r2SCAN+rVV10 predicts that F-43m ZnSe(111)A on R-3m RbSmO2(10-14) has a work of separation of 0.852 J/m², a shortest distance across of 2.01 Å and an interface dipole of 2.88 eV. r2SCAN+rVV10 predicts that tetragonal PrOCl(001) on top of tetragonal Cu$_2$CdSiTe$_4$(001) has a work of separation of 0.204 J/m², a shortest distance across of 3.20 Å and an interface dipole of -0.179 eV. r2SCAN+rVV10 with HSE06 band edges gives a face-centered cubic Al(111)/cubic MgAl$_2$O$_4$(111) stack, coincidence cell 3 (remark: this method failed a lab check: a barrier's change between two metals on one substrate) an electron barrier of 2.46 eV and a hole barrier of 4.81 eV. r2SCAN+rVV10 gives hexagonal MoTe$_2$(0001) on top of cubic GeTe(100) a work of separation of 0.377 J/m², a shortest distance across of 3.80 Å and an interface dipole of 0.00378 eV.